{"compound": "Sn3SiO4(PO4)2", "space_group": "P212121", "method": "r²SCAN", "bulk modulus [GPa]": 71}
{"compound": "Ni9MnO10", "space_group": "C2/m", "method": "r2SCAN+U", "bulk modulus [GPa]": 206}
{"compound": "orthorhombic Zr7HfSi10Se2", "space_group": "Amm2", "method": "r²SCAN", "bulk modulus [GPa]": 129}
{"compound": "orthorhombic Zr6Mg2N9", "space_group": "Cmcm", "method": "r²SCAN", "bulk modulus [GPa]": 221}